DFT results

When the ligand transfer F* + Hacac → acac* + HF, which hands acac to a top Hf atom (originally bonded to 6 F) on HfF₄ surface with (100) orientation (surface unit cell of 1.52 nm²) is calculated with r2SCAN+rVV10, the TS Bader partial charge on the reacting Hf atom is 2.92 e, the TS Bader partial charge on the reacting F atom is -0.72 e and the TS Bader partial charge on the reacting H atom is 0.69 e.
We ran r2SCAN+rVV10 on the reaction HfCl4 → HfCl3* + Cl* at a full inhibitor layer of diethyl sulfide (bound by Et2S → C2H5S* + C2H5*; 2.5 per nm²) on bare Ru(0001) slab (1.57 nm² surface unit cell) (remark: the inhibitors move aside, over an unknown barrier) and found that its partial charge of the reacting Hf atom at the transition state from Bader analysis is 2.12 e and its partial charge of the reacting Cl atom at the transition state from Bader analysis is -0.58 e.
When the reaction O-Hf(NEtMe)3* + NH3 → O-Hf(NH2)(NEtMe)2* + HNEtMe (co-reactant's ligand exchange; following O-H* + Hf(NEtMe)4 → O-Hf(NEtMe)3* + HNEtMe; the grafted Hf is bonded to one O and one OH of the surface) on α-cristobalite SiO2(101) with 4.9 single silanols per nm² (1.63 nm² cell) is calculated with r2SCAN+rVV10 (remark: other bonds change too), the QTAIM (Bader) charge of the reacting Hf atom at the transition state is 2.59 e and the QTAIM (Bader) charge of the reacting H atom at the transition state is 0.47 e.
When the reaction EtOH → OEt* + H* (by O-H scission; EtOH = ethanol) on OH-terminated amorphous HfO₂ (6.7 OH nm⁻²) (1.19 nm² surface unit cell) is calculated with r2SCAN+rVV10 (remark: one patch of a glass that a learned potential made), the partial charge of the reacting Hf atom at the transition state from Bader analysis is 2.74 e and the partial charge of the reacting H atom at the transition state from Bader analysis is 0.62 e.
We ran r2SCAN+rVV10 on the reaction N-H* + Hf(NMe2)4 → N-Hf(NMe2)3* + HNMe2 (Hf(NMe2)4 = tetrakis(dimethylamido)hafnium) at a full inhibitor layer of hexafluoroacetylacetone (enol) (bound by Hhfac + NH2* → C5HO2F6* + NH3; 1.7 per nm²) on amorphous Si3N4 with 4.3 NH2 and 4.3 NH per nm² (1.16 nm² cell) (remark: one patch of a glass that a learned potential made; the slab has a lower form) and found that its partial charge of the reacting Hf atom at the transition state from Bader analysis is 2.44 e.
When the reaction HfCp(NMe2)3 → Hf(C5H5)(NMe2)2* + NMe2* (HfCp(NMe2)3 = (cyclopentadienyl)tris(dimethylamido)hafnium) on bare W(110) slab (1.13 nm² surface unit cell) is calculated with r2SCAN+rVV10 (remark: crowded by its periodic images), the partial charge of the reacting Hf atom at the transition state from Bader analysis is 2.00 e and the partial charge of the reacting N atom at the transition state from Bader analysis is -1.21 e.
When the reaction HfCp(NMe2)3 → Hf(C5H5)(NMe2)2* + NMe2* (HfCp(NMe2)3 = (cyclopentadienyl)tris(dimethylamido)hafnium) at a full inhibitor layer of methanesulfonic acid (bound by MeSO3H → CH3SO3* + ½ H2; 5.4 per nm²), less one molecule per cell, on bare Cu(111) slab (1.48 nm² surface unit cell) is calculated with r2SCAN+rVV10 (remark: an unconfirmed saddle; the inhibitors move aside, over an unknown barrier; the reference layer relaxed to a lower form), the partial charge of the reacting Hf atom at the transition state from Bader analysis is 2.42 e and the partial charge of the reacting N atom at the transition state from Bader analysis is -1.16 e.
We ran r2SCAN+rVV10 on the reaction O-H* + Hf(NMe2)4 → O-Hf(NMe2)3* + HNMe2 (first ligand exchange) on hydroxylated hexagonal La2O3(0001), with 10.0 OH per nm² (1.20 nm² cell) and found that its QTAIM (Bader) charge of the reacting Hf atom at the transition state is 2.58 e and its QTAIM (Bader) charge of the reacting N atom at the transition state is -1.19 e.
We ran r2SCAN+rVV10 on the reaction Hf(MeCp)2Me(OMe) → Hf(MeCp)2Me* + OMe* (Hf(MeCp)2Me(OMe) = methoxo(methyl)bis(methylcyclopentadienyl)hafnium) on bare Mo(110) (1.12 nm² cell) (remark: crowded by its periodic images) and found that its partial charge of the reacting Hf atom at the transition state from Bader analysis is 1.73 e and its partial charge of the reacting O atom at the transition state from Bader analysis is -1.21 e.
We ran r2SCAN+rVV10 on the reaction O-HfCl3* + H2O → O-HfCl2(OH)* + HCl (co-reactant's ligand exchange; following O-H* + HfCl4 → O-HfCl3* + HCl; the grafted Hf is bonded to two O and one OH of the surface) on hydroxylated m-ZrO₂(1̄11) with 4.5 bridging OH groups per nm² (surface cell area 1.33 nm²) (remark: the saddle covers only part of the step) and found that its QTAIM (Bader) charge of the reacting Hf atom at the transition state is 2.60 e, its QTAIM (Bader) charge of the reacting Cl atom at the transition state is -0.75 e, its QTAIM (Bader) charge of the reacting O atom at the transition state is -1.25 e and its QTAIM (Bader) charge of the reacting H atom at the transition state is 0.63 e.
We ran r2SCAN+rVV10 on the reaction O-H* + Hf(NMe2)4 → O-Hf(NMe2)3* + HNMe2 (first ligand exchange) on hydroxylated MgO(111) bearing 13.1 bridging OH groups per nm² (surface cell area 0.91 nm²) (remark: crowded by its periodic images) and found that its QTAIM (Bader) charge of the reacting Hf atom at the transition state is 2.51 e and its QTAIM (Bader) charge of the reacting N atom at the transition state is -1.20 e.
We ran r2SCAN+rVV10 on the reaction O-H* + Hf(OtBu)4 → O-Hf(OtBu)3* + tBuOH (Hf(OtBu)4 = tetrakis(tert-butoxo)hafnium) on OH-terminated amorphous Ta₂O₅ (4.7 OH nm⁻²) (1.27 nm² surface unit cell) (remark: crowded by its periodic images; one patch of a glass that a learned potential made; the slab has a lower form) and found that its partial charge of the reacting Hf atom at the transition state from Bader analysis is 2.69 e.
We ran r2SCAN+rVV10 on the reaction Hf(NMe2)4 → Hf(NMe2)3* + NMe2* (Hf(NMe2)4 = tetrakis(dimethylamido)hafnium) on clean CoSi₂(111) terminated by a Si-Co-Si trilayer (1.10 nm² surface unit cell) (remark: crowded by its periodic images) and found that its partial charge of the reacting Hf atom at the transition state from Bader analysis is 2.11 e and its partial charge of the reacting N atom at the transition state from Bader analysis is -1.46 e.